{"compound": "pyrochlore Y2V2O7", "system": "bismuth dopant on an yttrium site (Bi_Y), 1 in every 8 substituted", "method": "mBEEF", "remark": "doubtful: it includes the strain energy of another functional's geometry", "substitution energy E_sub [eV]": 7.13}
{"compound": "YMnRuC2", "space_group": "I-4m2", "system": "iron dopant on a ruthenium site (Fe_Ru), 1 in every 5 substituted", "method": "PET-OMat-S (machine-learned potential)", "substitution energy E_sub [eV]": -0.93}
{"compound": "Ag2TeI6", "system": "Sb substituting for Te in a sheet, 1 in 4", "method": "PET-OMat-S (machine-learned potential)", "substitution energy E_sub [eV]": -0.69}
{"compound": "TaFe2Sn", "space_group": "Fm-3m", "system": "gallium dopant on a tin site (Ga_Sn), 1 in every 8 substituted", "method": "PBEsol", "remark": "not the ground state", "substitution energy E_sub [eV]": -0.68}